DFT results

Ta₂Nb₇ in C2/m, (010) face, thickness t = 7.0 Å
functional: PBEsol+DMFT
maximum long-time d-shell magnetic moment in the paramagnetic phase: 0.168 μ_B
max. d-shell μ_inst: 1.786 μ_B
effective mass enhancement: 1.103